bare Cu(111), C atom (bonded to 3 H and C) of intact adsorbed BuOH, coverage 1.14 per nm² by r²SCAN on r²SCAN+rVV10 geometries (remark: the hole is probably overscreened in this small cell) => Q_Bader of C (final state, incl. core-hole charge) -1.12 e, screening electrons gained by the adsorbate with the core hole (Bader count, which overstates charge transfer) 0.29
rhodium aluminide [Pm-3m, No. 221], interstitial C atom (C_i), lowest-energy site, C coordinated by 2 Al and 4 Rh by r²SCAN => Bader charge on C -1.68 e, volume of the C atom's Bader basin 10.4 Å³